When C interstitial defect near the interface between SiO2 and the underlying Si3N4 (1.3 Å into the amorphous SiO2 from interface 2, bonded to 1 N + 1 O + 1 Si at charge +2, bonded to 1 O + 2 Si at charge -2) is calculated with HISS (remark: one site in one model; the same calculation in HSE06 missed its lab check), the E(-1/-2) − EV, with EV of amorphous Si3N4 is 4.40 eV.